Simulation summary

Crystal & Symmetry & Case & Functional & Remark & Result & expt. \\
\hline
AlB₃N₃P & Amm2 & - & r2SCAN & doubtful & reflectivity R(λ = 589 nm) 11.40 %; refractive index at 589 nm 1.930; absorption index k at 589 nm 0.358 & - \\
Nb₅Ta₄Co & P4/mmm & fixed Nb₅Mo₄Co cell & r2SCAN & - & reflectivity R(λ = 589 nm) 65.57 %; refractive index at 589 nm 2.460; absorption index k at 589 nm 4.075; refractive index at 193 nm 1.474; absorption index k at 193 nm 3.300 & - \\
As₂SSe₂ & C2/m & at a pressure of 0.5 GPa & rev-vdW-DF2 & - & reflectivity R(λ = 589 nm) 55.29 %; refractive index at 589 nm 5.300; absorption index k at 589 nm 2.779; refractive index at 193 nm 0.917; absorption index k at 193 nm 1.770 & As2SSe2 (amorphous) at ambient pressure: refractive index = 2.7 (at 1550 nm) \\
PdAg₂Cu₃Sn₆ & P3m1 & - & AM05 & - & reflectivity R(λ = 589 nm) 78.83 %; refractive index at 589 nm 1.871; absorption index k at 589 nm 5.207; refractive index at 193 nm 0.827; absorption index k at 193 nm 1.912 & - \\
BaYbCu2Se2F2 & P4mm & on the lattice of BaEuCu2Se2F2 & PBEsol & - & reflectivity R(λ = 589 nm) 24.35 %; refractive index at 589 nm 2.922; absorption index k at 589 nm 0.261; refractive index at 193 nm 1.904; absorption index k at 193 nm 2.129 & - \\
Cd2Sn2STe3 & P4mm & - & v2-sregTM & - & reflectivity R(λ = 589 nm) 49.44 %; refractive index at 193 nm 1.198; absorption index k at 193 nm 1.908 & - \\
AgAuBi₈ & C222 & fixed AgAuSn₈ cell & r2SCAN & - & reflectivity R(λ = 589 nm) 67.24 %; refractive index at 589 nm 3.122; absorption index k at 589 nm 4.596; refractive index at 193 nm 0.808; absorption index k at 193 nm 2.216 & - \\
Mg₃CrO₆ & R3 & - & r2SCAN & doubtful: two programs disagree under PBEsol & reflectivity R(λ = 589 nm) 42.84 %; absorption index k at 589 nm 2.220; absorption index k at 193 nm 0.691 & - \\
CdCuTiSe₄ & I4̄ & - & r2SCAN & - & reflectivity R(λ = 589 nm) 29.73 %; refractive index at 589 nm 3.267; absorption index k at 589 nm 0.624; refractive index at 193 nm 1.819; absorption index k at 193 nm 1.416 & - \\
TiNi₆Al & Pmm2 & fixed TiCu₆Al cell & MGGAC & - & reflectivity R(λ = 589 nm) 62.36 %; refractive index at 589 nm 3.419; absorption index k at 589 nm 4.099; refractive index at 193 nm 1.167; absorption index k at 193 nm 2.043 & - \\
Mn₂FePtPd₂ & P4mm & -1.5% uniaxial deformation along [110] & r2SCAN & not the ground state & reflectivity R(λ = 589 nm) 55.22 %; refractive index at 589 nm 2.332; absorption index k at 589 nm 3.119; refractive index at 193 nm 1.088; absorption index k at 193 nm 1.859 & - \\
AlAsSiS & P3m1 & -1% (0001) biaxial strain & HSE06+BSE & - & reflectivity R(λ = 589 nm) 26.60 %; refractive index at 589 nm 3.131 & - \\